Calculated properties

With r2SCAN+U, we obtain for Cu₂O₇Si₂ in R3 a G-modulus of 40 GPa and a Young's modulus of elasticity of 104 GPa.